First-principles data

Compound	System	Functional	Remark	Ru 3d5/2 core-level binding energy (CLBE, Fermi-level reference, aligned to one measured peak) [eV]	Ruthenium 3d5/2 core-electron binding energy shift (ΔCEBE) from the same level in the substrate [eV]	ΔBE_initial(Ru 3d5/2) vs. substrate peak [eV]	Final-state component of the Ru 3d5/2 CLS (referenced to the substrate line) [eV]
Ru(0001)-(1×1)-H with H in all fcc hollows	surface Ru atom (bonded to 3 H and 9 Ru, and to Si of the adsorbate; 0.3 Å above the adsorbate-free surface's top heavy atom; one of 2 alike) beside reacted SiH2(NEt2)2 (turned into C8H23N2Si (with H from the slab, on Ru)), coverage 0.63 per nm²	r2SCAN ΔSCF on r2SCAN+rVV10 geometries	its lab check passed, but had no case like this; other products may be lower	279.99	0.00	-0.10	0.10